With r²SCAN, we obtain for an O atom (bonded to 1 Ga and 3 Zn at 1.90 to 2.02 Å) in amorphous 2:1:3 indium-gallium-zinc oxide (defect-free, quenched sample 5) (remark: such values missed their lab check; a learned potential made the glass; the sign means little, as η is near 1) a C_Q(¹⁷O) of -2.02 MHz and a quadrupole asymmetry parameter η of 0.92.